Simulation summary

Al<sub>2</sub>SiO<sub>5</sub> in the amorphous state, reaction Si-O + HF → Si-F + H-O of one molecule with one Si-O bond, at one 1.64 Å bond picked as typical, with the attacked Si bonded to 4 O, and the leaving O to 1 Si and 1 Al at an angle of 129° to the bond by PBE0-D3(BJ) on r2SCAN+rVV10 geometries (remark: a learned potential made the glass) → calculated band gap at Γ of the host cell before the molecule is added 6.47 eV